DFT results

Q: What does PBEsol give for a Br atom occupying an I lattice site in KI (Pm-3m) (1 of 16 replaced)?
A: The unit cell dimension a is 4.211 angstrom, the doped-site bond distance d_avg, averaged over the 8 nearest neighbours is 3.582 angstrom and the lattice volume change on a per-atom basis is -1.113 %.

Q: What does r2SCAN give for a CrAu4(110) slab (I4/m) (4.6 Å thick layer)?
A: The net magnetic moment μ is 0.83 μB/atom.